Simulation summary

* low-density a-InGaZnO<sub>4</sub> model with ρ = 5.24 g·cm⁻³, O atom (bonded to 1 In and 2 Ga; 2.83 Å from the defect) at an O vacancy holding two H (charge 0; as two H on metals; the missing O was bonded to 2 Ga and 1 Zn; nearest metals Zn at 1.7 Å, Ga at 2.0 Å, Ga at 2.7 Å, Zn at 2.8 Å and Zn at 3.5 Å): LAK on r2SCAN geometries (remark: such values missed their lab check; a learned potential made the glass; includes a lasting rearrangement of the glass) ¹⁷O quadrupolar coupling constant C_Q 4.52 MHz